{"formula": "4H-SiC", "case": "boron-on-silicon substitution paired with a fluorine-on-carbon substitution, 4H polytype, charge +1, spin 1/2, on the hexagonal site of Si and the quasi-cubic site of C, about C1 symmetry, nucleus: F with 2 Si at 1.83 to 1.85 Å, part of the defect, 2.57 Å from the atom with the most spin", "xc": "PBEsol on HSE06 geometries", "remark": "this charge is never the stable one", "Voronoi atomic spin population ρ [electrons]": 0.098}